{"formula": "rhombohedral Zn4AgAu2", "sg": "R-3m", "case": "(0001) surface plane, 6.9 Å thick layer", "xc": "PBEsol", "γ_surf [J/m2]": 1.05}
{"formula": "orthorhombic CoAc4Cl5", "sg": "Immm", "case": "(100) surface plane, 4.0 Å thick layer", "xc": "r2SCAN", "E_vac − E_CBM [eV]": 2.47}
{"formula": "Sc2Cu4AlGa5", "sg": "Cmmm", "xc": "PBEsol", "transverse wave speed cT in a polycrystalline solid [km/s]": 3.137, "Debye temperature from elastic constants [K]": 419.2}
{"formula": "tetragonal GaCu7Si2", "sg": "I4/mmm", "xc": "PBEsol", "ΔEf [eV/atom]": -0.03}
{"formula": "tetragonal Ga2ZrMg", "sg": "P4/mmm", "case": "N_i[0], 32-atom simulation cell, with respect to the elemental phases", "xc": "HSE06", "remark": "doubtful: it includes the strain energy of another functional's geometry", "E_form [eV]": -0.03}
{"formula": "Sc3Co2Pd", "sg": "P4/mmm", "case": "neutral Sc-on-Co antisite, 24-atom cell, from the pure elements", "xc": "HSE06", "remark": "doubtful: it includes the strain energy of another functional's geometry", "E_form [eV]": 2.88}
{"formula": "CdInPSe", "sg": "R3m", "case": "(11-20) surface, 4.2 Å film", "xc": "vdW-DF", "remark": "doubtful: it includes the strain energy of another functional's geometry", "γ_surf [J/m2]": 0.41}
{"formula": "tetragonal RuLa5Se4", "sg": "I4/m", "xc": "vdW-DF-cx", "remark": "doubtful: it includes the strain energy of another functional's geometry", "ΔEf [eV/atom]": -1.60}
{"formula": "Pd3Sb2", "sg": "Ibam", "xc": "PBEsol", "density of states within about 0.4 eV of the Fermi energy [states/eV per atom]": 0.386}
{"formula": "orthorhombic NiHfGe", "sg": "Pnma", "case": "(010) surface plane, 9.6 Å thick layer", "xc": "LDA", "remark": "doubtful: it includes the strain energy of another functional's geometry", "γ_surf [J/m2]": 2.55}
{"formula": "monoclinic Al3Ga4ScN8", "sg": "Cm", "case": "V_Al[0] (site 1 of 3), 32-atom host supercell", "xc": "HSE06", "remark": "doubtful: the cell, or its vacuum, may be too small for this result", "theoretical maximum gap around the Fermi energy [eV]": 2.177, "theoretical occupied-unoccupied gap [eV]": 2.177, "net μ_spin per cell [μ_B]": 1, "maximum spin magnetic moment on a single atom [μ_B]": 0.326}
{"formula": "monoclinic GaCu4Ge", "sg": "C2/m", "case": "V_Ga[0], 24-atom host supercell", "xc": "r2SCAN", "density of states within about 0.4 eV of the Fermi energy [states/eV per atom]": 0.278}